{"formula": "ordered Sc0.5In0.25Al0.25N", "sg": "No. 10", "xc": "LDA", "formation energy from the elements [eV/atom]": -1.45}
{"formula": "Sc3InGa2N6", "sg": "No. 8", "xc": "r2SCAN+rVV10", "remark": "doubtful: it includes the strain energy of another functional's geometry", "formation energy from the elements [eV/atom]": -1.18}